DFT results

r2SCAN+rVV10 gives Mo on Ga's site in GaAlSb2 in P-4m2 (an ordered alloy) (remark: this charge state isn't settled) a distance from the Mo atom to its nearest neighbour, Sb (charge 0) of 2.70 Å, a displacement of the Mo atom from the lattice site (charge 0) of 0.14 Å, a distance from the Mo atom to its nearest neighbour, Sb (charge -1) of 2.62 Å and a displacement of the Mo atom from the lattice site (charge -1) of 0.02 Å.